DFT results

| Formula | System | Functional | Remark | Equilibrium trap charge state with the Fermi level at Ev of Si0.5Ge0.5 [e] | Lowest-energy charge state with the Fermi level at the Si0.5Ge0.5 CBM [e] |
|---|---|---|---|---|---|
| Ge dangling bond bonded to two Si atoms and one Ge atom near the interface between SiO2 and fully relaxed Si0.5Ge0.5(001) | depth in Si0.5Ge0.5 = 0.9 Å, relative to interface 1 | DFT (r2SCAN) | one site in one model; shallow levels aren't counted | 0.00 | -1 |